First-principles data

Compound	System	Functional	Minimum Mn–Te interatomic distance in charge state +2 [Å]
α-antimony(III) telluride	Mn_i	r2SCAN+rVV10	2.85